Calculated properties

tetragonal Fe2NbZr (P4/mmm, No. 123) by PET-OMat-S (machine-learned potential) -> wavenumber of the lowest-lying optical phonon at the Brillouin zone centre (negative if imaginary) 101.3 cm-1
tetragonal FeInCu2Se4 (I-42m, No. 121) by PET-OMat-S (machine-learned potential) -> wavenumber of the lowest-lying optical phonon at the Brillouin zone centre (negative if imaginary) 62.61 cm-1
tetragonal RuNbTa (I4mm, No. 107) by HISS -> wavenumber of the lowest-lying optical phonon at the Brillouin zone centre (negative if imaginary) 155.9 cm-1
SrHgSn (P63mc) by PET-MAD-S 1.6 (machine-learned potential) -> wavenumber of the lowest-lying optical phonon at the Brillouin zone centre (negative if imaginary) 52.14 cm-1